Relaxed structures from a DFT study of randomly placed Ir atoms on Ti sites in TiSi2 (Fddd); 2.9 per 100 lattice sites, or 9% of the Ti sites

They can include metastable forms, forms that only their symmetry keeps from distorting, and reference structures, such as a clean host or a free molecule. Many lattices were held, and may come from another functional. Learned potentials proposed many of the starting structures, and made any amorphous part.

A periodic cell (6 Ir, 140 Si and 64 Ti atoms), relaxed in PBEsol with the lattice free:
210
Lattice="-4.7248 -12.2461 4.2582 4.7259 4.0805 12.7716 -11.8205 8.167 4.2574" pbc="T T T"
Ir -3.568 -2.058 2.117
Si -1.137 -0.649 2.107
Si -3.548 0.767 2.12
Si -1.148 -3.42 2.162
Si -4.769 -10.855 4.222
Si -2.373 -1.302 4.226
Ti -0.013 -0.018 4.234
Si -2.364 1.315 4.25
Ti -4.705 -8.163 4.256
Si -2.363 -6.816 4.261
Si -4.733 -5.376 4.257
Ti -7.087 -4.056 4.254
Ti -2.401 -4.078 4.273
Si -4.736 -2.808 4.259
Si -7.085 -1.312 4.269
Ti -4.734 0.021 4.258
Si -7.096 1.328 4.255
Si -9.458 2.743 4.25
Si -4.723 2.756 4.258
Ti -7.101 4.094 4.259
Si -9.456 5.334 4.268
Ti -5.883 -10.222 6.368
Si -8.268 -8.857 6.387
Si -3.537 -8.89 6.395
Si -10.637 -7.472 6.388
Si -5.903 -7.473 6.37
Ti -8.271 -6.131 6.382
Ti -3.536 -6.117 6.391
Si -10.645 -4.859 6.38
Si -5.904 -4.877 6.385
Si -1.177 -4.801 6.39
Si -8.262 -3.466 6.389
Si -3.509 -3.407 6.41
Ir -10.733 -2.097 6.369
Ir -5.939 -2.068 6.416
Ti -1.215 -2.051 6.383
Si -13.036 -0.69 6.393
Si -3.521 -0.689 6.357
Si -8.24 -0.612 6.374
Si -1.18 0.719 6.379
Si -10.647 0.818 6.38
Si -5.914 0.817 6.391
Ti -13.006 2.042 6.387
Ti -3.553 2.026 6.38
Ti 1.197 2.039 6.381
Ti -8.278 2.055 6.387
Si -10.641 3.38 6.391
Si -5.911 3.391 6.386
Si -1.187 3.354 6.387
Si -8.276 4.814 6.399
Si -3.543 4.774 6.387
Ti -10.648 6.118 6.393
Ti -5.925 6.143 6.378
Si -8.268 7.411 6.402
Si -4.712 -9.509 8.506
Ti -7.079 -8.157 8.514
Ti -2.331 -8.185 8.513
Si -9.446 -6.831 8.524
Si -4.714 -6.836 8.505
Si -11.778 -5.41 8.512
Si -7.098 -5.402 8.526
Ti -9.449 -4.067 8.507
Ti -4.718 -4.117 8.534
Ti -0.014 -4.085 8.521
Ir -14.057 -4.018 8.502
Si -7.115 -2.782 8.513
Si -2.372 -2.762 8.521
Si -14.158 -1.274 8.523
Si -9.442 -1.269 8.481
Si -4.733 -1.272 8.502
Si -0.005 -1.331 8.502
Ti -11.799 0.009 8.512
Ti -7.127 -0.002 8.521
Ti -2.398 -0.014 8.496
Si -9.458 1.299 8.524
Si -4.739 1.312 8.527
Si -0.005 1.341 8.503
Si -2.366 2.743 8.513
Si -11.824 2.751 8.521
Si -7.098 2.763 8.521
Si 2.375 2.768 8.526
Ti -9.471 4.084 8.518
Ti -4.734 4.084 8.519
Ti 0.031 4.094 8.494
Si -11.832 5.435 8.533
Si -7.094 5.419 8.526
Si -2.365 5.41 8.508
Si -9.464 6.842 8.522
Si -2.382 -5.373 8.551
Si -11.734 -2.733 8.557
Si -3.587 -7.516 10.609
Ir -1.076 -6.17 10.623
Ti -5.887 -6.124 10.636
Si -8.272 -4.797 10.643
Si -5.916 -3.364 10.643
Si -15.355 -3.328 10.613
Si -1.189 -3.291 10.642
Ti -8.296 -2.045 10.631
Ti -3.566 -2.044 10.638
Ti 1.173 -2.032 10.644
Si -10.621 -0.767 10.644
Si -5.931 -0.705 10.634
Si -1.194 -0.69 10.631
Si -13.004 0.707 10.629
Si -3.549 0.704 10.644
Si 1.173 0.722 10.637
Ti -1.175 2.034 10.647
Ti -10.644 2.054 10.637
Si -8.284 3.358 10.637
Si -3.543 3.378 10.645
Si 1.184 3.365 10.641
Si -10.649 4.791 10.647
Si -1.173 4.795 10.634
Ti -3.538 6.113 10.643
Si -10.657 7.465 10.643
Si -3.61 -4.734 10.683
Si -10.619 -3.34 10.666
Ti -12.968 -2.008 10.653
Si -8.295 0.756 10.677
Ti -5.945 2.019 10.657
Si -5.912 4.775 10.652
Ti -8.282 6.123 10.651
Si -5.909 7.446 10.654
Si -8.267 8.855 10.655
Si -2.36 -6.876 12.738
Si -7.044 -1.377 12.744
Si -11.86 1.321 12.723
Si -9.457 -5.435 12.776
Si -4.726 -5.435 12.787
Si 0.01 -5.355 12.775
Ti -11.814 -4.073 12.779
Ti -7.091 -4.086 12.775
Ti -2.35 -4.075 12.774
Si -9.44 -2.86 12.792
Si -14.175 -2.782 12.761
Si -4.721 -2.763 12.782
Si 0.002 -2.77 12.767
Si -11.84 -1.347 12.789
Si -2.368 -1.334 12.763
Ti -4.747 -0.001 12.768
Ti 0.003 -0.012 12.763
Ir -9.548 0.052 12.811
Si -2.374 1.349 12.76
Si 2.361 1.275 12.788
Si -7.048 1.381 12.805
Si -9.47 2.812 12.768
Si -4.723 2.763 12.769
Si -0.001 2.803 12.774
Ti -7.108 4.082 12.778
Ti -2.341 4.07 12.777
Ti 2.378 4.099 12.76
Si -9.473 5.434 12.771
Si -4.729 5.416 12.772
Si 0.008 5.402 12.76
Si -7.089 6.825 12.774
Si -2.362 6.825 12.774
Ti -9.461 8.162 12.771
Ti -4.73 8.178 12.779
Si -7.092 9.486 12.788
Si -1.164 -7.454 14.88
Ti -3.519 -6.122 14.894
Si -5.904 -4.789 14.908
Si -1.18 -4.784 14.903
Si -8.27 -3.368 14.914
Si -3.546 -3.373 14.898
Si 1.178 -3.365 14.889
Ti -10.628 -2.043 14.91
Ti -5.933 -2.017 14.891
Ti -1.179 -2.035 14.89
Si -12.983 -0.773 14.912
Si -8.265 -0.776 14.87
Si 1.178 -0.781 14.897
Si -3.549 -0.718 14.892
Si -5.919 0.706 14.908
Si -1.236 0.684 14.87
Ti -8.285 2.048 14.911
Ti -3.54 2.042 14.914
Si -10.594 3.394 14.891
Si -5.899 3.373 14.897
Si -1.215 3.396 14.916
Si -8.275 4.817 14.907
Si -3.549 4.801 14.894
Ti -5.913 6.115 14.902
Ti -1.175 6.114 14.907
Si -8.276 7.461 14.903
Si -3.547 7.45 14.895
Si -5.913 8.89 14.903
Ti -8.255 10.24 14.924
Si -10.589 0.721 14.951
Si -2.367 -5.394 17.03
Ti -4.723 -4.074 17.031
Si -7.091 -2.763 17.025
Si -2.357 -2.746 17.017
Si -9.453 -1.314 17.037
Si -4.726 -1.315 17.014
Ti -11.793 -0.013 17.045
Ti -7.101 -0.012 17.014
Si -9.451 1.335 17.034
Si -4.72 1.297 17.043
Si -7.095 2.814 17.024
Ti -9.455 4.049 17.028
Ti -4.713 4.072 17.036
Si -7.097 5.404 17.027
Si -9.456 6.86 17.024
Ti -7.114 8.182 17.045
Si -7.165 10.851 17.064
Si -8.307 0.713 19.116
Ti -8.273 -2.039 19.166
Si -10.644 -0.767 19.208
Ti -10.619 2.052 19.155

A periodic cell (6 Ir, 140 Si and 64 Ti atoms), relaxed in PBEsol with the lattice free:
210
Lattice="-11.817 -4.0892 -0.01 2.3607 -12.2392 8.497 -2.353 8.1797 12.7728" pbc="T T T"
Ti -10.617 -6.114 2.117
Si -8.273 -4.817 2.131
Si -10.636 -3.361 2.121
Si -5.897 -3.378 2.117
Si -1.139 -3.307 2.099
Ti -8.268 -2.033 2.116
Ti -3.523 -2.023 2.105
Si -5.9 -0.691 2.117
Si -1.17 -0.71 2.12
Ir -9.507 -8.143 4.232
Ti -4.731 -8.145 4.249
Si -2.375 -6.933 4.243
Si -0.001 -5.477 4.24
Ti -11.808 -4.089 4.249
Ir -2.305 -4.05 4.217
Si -9.44 -2.744 4.237
Si -4.76 -2.691 4.212
Si 0.006 -2.674 4.243
Si -11.816 -1.332 4.237
Si -7.09 -1.324 4.247
Si -2.367 1.353 4.249
Si -7.053 -6.79 4.288
Si -4.747 -5.427 4.285
Si -9.448 -5.335 4.253
Ti -7.07 -4.082 4.259
Si -2.363 -1.251 4.251
Ti -4.716 0 4.254
Ti -5.934 -10.175 6.342
Si -8.291 -8.897 6.338
Si -3.528 -3.337 6.341
Si -8.277 -11.523 6.361
Ti -10.665 -10.21 6.35
Si -3.555 -8.883 6.379
Si 1.174 -8.875 6.363
Si -5.908 -7.467 6.397
Si -10.662 -7.43 6.386
Si -1.18 -7.415 6.373
Ti -8.31 -6.139 6.398
Ti -3.514 -6.113 6.387
Si -10.646 -4.843 6.376
Si -5.905 -4.771 6.393
Si -1.17 -4.821 6.38
Si -8.27 -3.376 6.376
Ti -10.639 -2.068 6.354
Ti -5.885 -2.06 6.359
Ti -1.16 -2.039 6.364
Si -8.268 -0.701 6.373
Si -3.54 -0.715 6.382
Si -5.915 0.7 6.384
Si -1.185 0.725 6.371
Si -10.637 0.755 6.396
Ti -3.533 2.046 6.394
Si -1.206 3.31 6.362
Ir -11.853 -0.092 8.416
Si -9.452 -14.98 8.49
Si -7.095 -13.557 8.494
Si -2.361 -13.572 8.486
Ti -9.47 -12.237 8.475
Ti -4.74 -12.235 8.499
Ti 0.005 -12.233 8.5
Si -7.097 -10.911 8.493
Si -2.368 -10.894 8.498
Si -9.437 -9.527 8.466
Si -4.749 -9.485 8.5
Si -0.015 -9.497 8.492
Ti -7.126 -8.152 8.489
Ti -2.369 -8.136 8.493
Si -0.008 -6.89 8.501
Si -9.426 -6.8 8.536
Si -4.737 -6.827 8.509
Si -11.825 -5.394 8.5
Si -7.084 -5.409 8.507
Si -2.405 -5.431 8.534
Ti -9.467 -4.097 8.487
Ti -4.703 -4.082 8.492
Si -11.823 -2.81 8.483
Si -7.081 -2.752 8.502
Si -2.399 -2.722 8.485
Si -9.421 -1.376 8.466
Si -4.733 -1.315 8.502
Ti -7.125 0.019 8.525
Ti -2.351 -0.012 8.506
Si -4.738 1.321 8.509
Si -7.084 2.741 8.51
Si -2.402 2.685 8.525
Ti -4.709 4.08 8.508
Ir -0.019 -4.079 8.555
Si -9.456 1.343 8.564
Si -8.276 -12.936 10.607
Si -5.921 -11.523 10.634
Si -1.19 -11.52 10.614
Ti -8.301 -10.182 10.605
Ti -3.557 -10.198 10.627
Ti 1.177 -10.195 10.617
Si -10.635 -8.923 10.623
Si -5.916 -8.862 10.618
Si -1.195 -8.864 10.63
Si -8.276 -7.461 10.645
Si -3.548 -7.453 10.635
Si 1.172 -7.426 10.626
Ti -10.643 -6.101 10.646
Ti -5.912 -6.11 10.635
Ti -1.184 -6.13 10.641
Si -8.27 -4.773 10.624
Si -3.549 -4.78 10.649
Si -10.63 -3.36 10.627
Si -5.912 -3.351 10.623
Si -1.201 -3.314 10.642
Ti -8.284 -2.011 10.623
Ti -3.532 -2.035 10.624
Si -10.626 -0.793 10.597
Si -5.895 -0.72 10.631
Si -1.174 -0.722 10.64
Si -12.972 0.703 10.566
Si -3.54 0.705 10.632
Ti -5.903 2.045 10.647
Ti -1.156 2.033 10.631
Si -8.209 3.44 10.631
Si -3.52 3.388 10.636
Si -5.883 4.812 10.634
Ti -3.475 6.112 10.619
Si -8.241 0.703 10.667
Ir -10.557 2.141 10.721
Si -9.47 -10.917 12.739
Ti -0.005 -8.146 12.747
Ti -7.077 -4.095 12.749
Si -9.44 -2.74 12.744
Si -11.797 -1.273 12.745
Si -11.783 1.276 12.749
Si -2.362 1.355 12.748
Ti -2.307 4.111 12.737
Si -4.705 5.438 12.744
Ti -7.108 -12.26 12.757
Si -4.742 -10.904 12.762
Si -7.1 -9.496 12.753
Si -2.372 -9.496 12.755
Ti -9.466 -8.163 12.754
Ti -4.736 -8.162 12.754
Si -7.09 -6.838 12.758
Si -2.367 -6.82 12.765
Si -9.441 -5.423 12.754
Si -4.725 -5.405 12.761
Si -0.015 -5.401 12.767
Ti -11.807 -4.065 12.752
Ti -2.371 -4.07 12.78
Si -4.707 -2.806 12.766
Si 0.01 -2.749 12.774
Si -7.09 -1.286 12.781
Si -2.363 -1.334 12.754
Ti -9.446 -0.012 12.776
Ti -4.736 0.03 12.762
Si -7.092 1.342 12.776
Si -9.415 2.845 12.799
Si -4.697 2.786 12.756
Ti -11.792 4.117 12.785
Ti -7.073 4.1 12.766
Si -9.432 5.425 12.771
Si -2.336 6.843 12.772
Ti -10.614 -10.199 14.883
Ti -5.945 -10.213 14.912
Si -8.267 -8.901 14.881
Si -3.551 -8.86 14.884
Si -5.905 -7.472 14.887
Si -1.173 -7.467 14.871
Si -10.628 -7.45 14.887
Ti -8.259 -6.116 14.883
Ti -3.539 -6.112 14.898
Si -10.637 -4.8 14.876
Si -5.9 -4.845 14.884
Si -1.165 -4.787 14.898
Si -8.302 -3.411 14.851
Si -3.49 -3.407 14.914
Ir -5.889 -2.062 14.875
Ti -10.623 -2.042 14.874
Ti -1.186 -2.022 14.893
Si -12.99 -0.733 14.878
Si -3.509 -0.659 14.858
Si -8.308 -0.633 14.91
Si -10.62 0.795 14.91
Si -5.888 0.841 14.9
Si -1.171 0.755 14.881
Ti -8.254 2.057 14.938
Ti -3.528 2.068 14.896
Si -5.884 3.372 14.91
Si -9.426 -9.397 17.037
Ti -7.092 -8.135 17.02
Si -9.44 -6.822 17.004
Si -4.719 -6.823 17.014
Si -0.009 -6.804 16.977
Si -11.807 -5.429 17.007
Si -7.083 -5.376 17.013
Si -2.354 -5.415 17.026
Ti -4.724 -4.082 17.02
Ti 0.042 -4.099 17.037
Ti -9.44 -4.046 16.987
Si -11.815 -2.82 17.006
Si -7.094 -2.785 16.995
Si -2.355 -2.729 17.024
Si -9.412 -1.365 16.982
Si -4.728 -1.289 17.001
Ti -2.38 0.007 17.001
Ti -10.617 -6.109 19.142
Ti -5.895 -6.093 19.132
Si -3.519 -4.768 19.144
Si -8.26 -4.747 19.131
Si -1.17 -3.364 19.142
Si -5.9 -3.346 19.14
Ti -3.545 -2.029 19.129
Si -10.633 -8.823 19.171
Si -8.249 -7.355 19.151

A periodic cell (6 Ir, 140 Si and 64 Ti atoms), relaxed in PBEsol with the lattice free:
210
Lattice="-11.8177 -0.0108 -4.2516 -2.3768 -12.2611 8.5089 -2.3593 8.1711 12.7638" pbc="T T T"
Ti -10.633 -2.041 -2.126
Si -8.266 -0.721 -2.124
Si -10.626 0.715 -2.124
Si -11.796 -5.353 0.014
Ti -9.465 -4.112 0.004
Si -11.814 -2.765 0.011
Si -7.083 -2.763 0.006
Si -9.446 -1.362 0.008
Si -4.727 -1.347 0.01
Ti -11.805 -0.001 0.01
Ti -7.091 -0.003 -0.004
Ti -2.359 0.004 -0.001
Si -9.444 1.242 0.004
Si -13.004 -7.465 2.115
Ti -10.638 -6.142 2.134
Si -13.009 -4.809 2.13
Si -8.268 -4.836 2.126
Si -10.646 -3.385 2.133
Si -5.911 -3.392 2.128
Si -1.17 -3.297 2.143
Ti -13.005 -2.062 2.132
Ti -8.274 -2.069 2.138
Ti -3.535 -2.046 2.137
Si -10.64 -0.732 2.141
Si -5.913 -0.715 2.126
Si -1.178 -0.677 2.136
Si -12.994 0.683 2.143
Si -8.273 0.709 2.139
Si -3.542 0.689 2.127
Ti -10.625 2.015 2.142
Ti -5.923 2.049 2.109
Si -12.99 3.373 2.14
Ir -9.481 -8.142 4.233
Si -11.86 -6.828 4.244
Ti -4.729 0 4.248
Ti -11.808 4.068 4.25
Si -11.867 -9.542 4.271
Si -7.051 -6.796 4.275
Si -9.456 -5.353 4.262
Si -4.717 -5.407 4.254
Ti -11.827 -4.111 4.269
Ti -7.098 -4.088 4.26
Ti -2.361 -4.07 4.267
Si -9.465 -2.749 4.266
Si -4.73 -2.743 4.262
Si -11.827 -1.354 4.257
Si -7.098 -1.338 4.261
Si -2.359 -1.331 4.261
Ti -9.465 -0.009 4.263
Si -11.829 1.319 4.271
Si -7.094 1.331 4.252
Si -2.364 1.322 4.257
Si -9.461 2.747 4.265
Si -4.729 2.751 4.251
Si -8.295 -8.926 6.34
Si -8.279 -11.547 6.38
Ti -10.646 -10.242 6.378
Ti -5.937 -10.191 6.374
Si -12.999 -8.933 6.412
Si -3.559 -8.898 6.383
Si -5.911 -7.465 6.386
Si -10.65 -7.426 6.393
Ti -8.298 -6.157 6.407
Ti -12.997 -6.145 6.374
Ti -3.556 -6.126 6.372
Si -10.641 -4.848 6.391
Si -5.914 -4.803 6.392
Si -13.016 -3.375 6.377
Si -8.282 -3.375 6.398
Si -3.555 -3.373 6.387
Ti -10.655 -2.061 6.393
Ti -5.919 -2.059 6.383
Si -13.019 -0.698 6.376
Si -8.285 -0.717 6.391
Si -3.547 -0.702 6.372
Si -10.647 0.698 6.399
Si -5.917 0.697 6.372
Ti -13.031 2.03 6.413
Ti -8.277 2.025 6.389
Ti -3.537 2.048 6.37
Si -10.639 3.368 6.387
Si -5.909 3.364 6.373
Si -12.986 4.783 6.386
Si -8.261 4.779 6.383
Si -7.098 -10.951 8.502
Si -2.37 -10.927 8.514
Si -14.225 -9.572 8.546
Si -9.434 -9.552 8.48
Si -4.739 -9.485 8.509
Ir -11.831 -8.172 8.536
Ti -7.116 -8.187 8.486
Ti -2.371 -8.152 8.529
Si -4.723 -6.887 8.514
Si -14.229 -6.802 8.494
Si -9.42 -6.807 8.531
Si -11.838 -5.354 8.512
Si -7.098 -5.362 8.536
Si -2.39 -5.419 8.5
Ti -14.234 -4.094 8.505
Ti -9.454 -4.116 8.531
Ti -4.751 -4.074 8.514
Si -7.102 -2.771 8.509
Si -11.833 -2.746 8.521
Si -2.38 -2.741 8.501
Si -14.187 -1.362 8.467
Si -9.469 -1.341 8.52
Si -4.727 -1.313 8.49
Ti -11.872 0.008 8.532
Ti -7.094 0.012 8.507
Ti -2.38 -0.009 8.507
Si -9.463 1.337 8.518
Si -4.741 1.329 8.488
Si -11.817 2.74 8.509
Si -7.094 2.746 8.505
Si -2.359 2.745 8.511
Ti -14.184 4.107 8.521
Ti -9.456 4.077 8.514
Ti -4.725 4.075 8.506
Si -11.811 5.429 8.509
Si -7.087 5.414 8.501
Si -2.353 5.394 8.52
Si -14.171 6.844 8.513
Si -9.443 6.814 8.513
Si -14.177 1.366 8.555
Si -10.643 -8.96 10.627
Si -5.926 -8.94 10.629
Si -8.326 -7.524 10.612
Si -13.02 -7.431 10.629
Ir -5.911 -6.161 10.641
Ti -10.647 -6.124 10.638
Si -13.009 -4.833 10.639
Si -3.52 -4.755 10.605
Si -10.664 -3.366 10.636
Si -5.919 -3.242 10.647
Ti -13.063 -2.025 10.617
Ti -3.582 -2.049 10.631
Si -10.639 -0.717 10.637
Si -5.913 -0.737 10.626
Si -8.275 0.696 10.628
Si -3.546 0.791 10.617
Ti -10.655 2.035 10.648
Ti -5.896 2.061 10.629
Si -12.942 3.438 10.625
Si -8.265 3.38 10.634
Si -3.537 3.366 10.642
Si -10.622 4.793 10.646
Si -5.901 4.805 10.632
Ti -8.259 6.12 10.643
Ti -3.531 6.136 10.642
Si -5.901 7.461 10.638
Ti -3.537 -10.193 10.655
Si -3.508 -7.511 10.651
Si -8.328 -4.749 10.67
Ti -8.252 -2.036 10.661
Si -12.987 0.689 10.667
Ti -9.452 -8.164 12.739
Si -7.107 -6.909 12.743
Si -4.738 -5.387 12.746
Ti -14.22 -0.03 12.742
Ir -4.729 0.039 12.653
Si -7.116 1.351 12.721
Ti -4.727 -8.197 12.76
Si -11.826 -6.87 12.759
Si -9.459 -5.459 12.769
Si -14.192 -5.44 12.771
Ti -11.817 -4.099 12.761
Ti -7.082 -4.118 12.768
Si -4.744 -2.878 12.771
Si -14.194 -2.772 12.767
Si -9.456 -2.763 12.754
Si -7.107 -1.363 12.808
Si -11.832 -1.345 12.756
Ti -9.426 -0.043 12.782
Si -11.836 1.322 12.781
Si -9.451 2.742 12.77
Si -4.706 2.835 12.776
Ti -7.055 4.054 12.773
Si -4.717 5.416 12.761
Si -3.567 -0.741 14.82
Si -5.911 0.732 14.821
Si -5.916 -7.487 14.886
Ti -3.549 -6.151 14.876
Ti -12.998 -6.141 14.891
Ti -8.264 -6.146 14.878
Si -5.924 -4.914 14.905
Si -15.366 -4.806 14.903
Si -10.649 -4.831 14.892
Si -8.329 -3.461 14.871
Si -13.001 -3.379 14.886
Si -3.531 -3.432 14.916
Ti -10.632 -2.065 14.875
Ir -5.929 -2.136 14.942
Ti -15.36 -2.044 14.887
Si -13.012 -0.773 14.891
Si -8.312 -0.689 14.913
Si -10.625 0.743 14.902
Ti -8.243 1.995 14.887
Si -5.928 3.417 14.92
Ir -3.517 2.11 14.986
Si -7.103 -5.417 17.031
Ti -14.176 -4.085 17.024
Ti -9.45 -4.083 17.007
Ti -4.741 -4.113 17.031
Si -11.819 -2.844 17.01
Si -7.112 -2.841 17.026
Si -9.402 -1.403 16.993
Si -4.733 -1.276 17
Ti -7.068 0.012 16.987
Si -4.742 1.269 17.001
Si -5.907 -3.362 19.151
